Calculated properties

Calculations on lead diselenide (space group P4$_2$/mnm, tetragonal) with DFT-r2SCAN yield a V/N of 31.0 Å^3/atom.
With rVV10, we obtain for ordered In$_{0.5}$Al$_{0.5}$P$_{0.5}$As$_{0.5}$ (space group Pmm2, orthorhombic) ((001) biaxial strain, ε = +1%) a V/N of 25.4 Å^3/atom.
With evGW@r2SCAN, we obtain for double perovskite Ba$_2$YSbO$_6$ a calculated electronic band gap of 6.79 eV.
Calculations on MnReIr$_{10}$ (space group C2/m, monoclinic) with DFT-r2SCAN yield a DOS near E$_F$ (about ±0.4 eV) of 0.807 states/eV per atom, a degree of spin polarisation around E$_F$ of 19.38 %, a maximum phonon frequency at Γ (simulation cell) of 236.7 1/cm, a largest single-site spin moment (m$_{max}$) of 3.542 μB and an energy of mixing ΔE$_{mix}$ (reference states: MnIr$_5$ and ReIr$_5$, both in space group Cmmm) of -6.927 meV atom⁻¹.
With PET-OMat-S (machine-learned potential), we obtain for Cd$_4$MnSeTe$_4$ (space group R3m, rhombohedral) (remark: not the ground state) a lowest q = 0 optical phonon frequency ν$_{opt}$ (minus sign if imaginary) of 21.25 1/cm.
With DFT-r2SCAN, we obtain for fluorite-type PtSn$_2$ (under biaxial strain of +2% in the (111) plane, other dimensions fixed) a calculated electronic band gap of 0.00 eV.
Calculations on Ba2OBrI (space group C2/m) with DFT-PBEsol yield a lowest q = 0 optical phonon frequency ν$_{opt}$ (minus sign if imaginary) of 31.17 1/cm, a ⟨ε$_∞$⟩ of 3.356 and a static refractive index n(0) averaged over directions of 1.832.
With TM, we obtain for ZnAl2SnN4 (space group I-4) an electron effective mass m* of 0.21 m_e.
Calculations on Bi$_2$TiO$_5$ (space group Cmc2$_1$, orthorhombic) with DFT-PBEsol yield a calculated smallest direct gap of 2.640 eV.
Calculations on rubidium hexafluorotantalate (space group Fm$\bar{3}$m, cubic) with DFT-PBEsol yield a V/N of 25.8 Å^3/atom.
Calculations on Ta4CoSi (space group I422) with WC yield a DOS near E$_F$ (about ±0.2 eV) of 0.902 states/eV per atom.
With PBE0, we obtain for Ba$_2$HgTe$_2$F$_2$ (space group P$\bar{4}$m2, tetragonal) a calculated electronic band gap of 2.56 eV.
With r2SCAN+SOC, we obtain for ordered Ta$_{0.5}$Nb$_{0.5}$VAl (space group Imm2, orthorhombic) a V/N of 15.5 Å^3/atom.
With DFT-PBEsol, we obtain for Nb$_3$Ni (space group Pm$\bar{3}$n, cubic) a Poisson's ratio (Voigt–Reuss–Hill average) of 0.312, a polycrystalline longitudinal elastic wave velocity v$_l$ of 5.947 km/s, a speed of sound (shear waves, polycrystal) of 3.106 km/s and an elastic Debye temperature θ$_D$ of 411.5 K.
With SCAN+rVV10, we obtain for Ti2PtAgAl2 (space group P-6m2) a DOS near E$_F$ (about ±0.2 eV) of 0.773 states/eV per atom.
With HISS, we obtain for ScIrGa$_2$ (space group Cmcm, orthorhombic) (P = 3 GPa) a calculated electronic band gap of 0.00 eV.